Simulation summary

americium oxychloride in P4/nmm, tetragonal, (100) face, film 3.9 angstroms in thickness by DFT-HSE06 => net spin moment 2.00 μB/atom
β-iron disilicide, Si-site S (site 2 of 2), substituted fraction x = 1/16 by vdW-DF2 (remark: doubtful: it includes the strain energy of another functional's geometry) => substitution energy 1.49 eV
4H-silver iodide, 2D sheet, 2-layer by rVV10 => electron affinity (EA) 4.29 eV
NiCo<sub>2</sub>Ru in P-6m2, hexagonal, (11-20) face, film 3.8 angstroms in thickness by DFT-HSE06 (remark: doubtful: the run may have ended in a false, metastable or unconverged electronic or spin state) => E<sub>vac</sub> − E<sub>F</sub> 4.16 eV
RuNb<sub>2</sub> in P-3m1, trigonal, (10-10) face, film 3.9 angstroms in thickness by MS1 => E<sub>vac</sub> − E<sub>F</sub> 3.91 eV
Lu<sub>2</sub>Ba<sub>3</sub>O<sub>6</sub> in I4/mmm, tetragonal by DFT-PBEsol (remark: without LO-TO splitting) => highest optical phonon frequency at Γ 578 cm-1
La<sub>2</sub>STe<sub>2</sub> in Cmc2<sub>1</sub>, orthorhombic, Te-site Se (10-fold site), substituted fraction x = 1/12 by RS-DDH => theoretical maximum gap around the Fermi energy 1.931 eV, theoretical occupied-unoccupied gap 1.931 eV
CoPt9Sn2 in P4/mmm by PBEsol+DMFT (remark: not the ground state) => largest local d moment surviving at long times in the paramagnet 1.840 Bohr magnetons, largest instantaneous d-shell magnetic moment 1.965 Bohr magnetons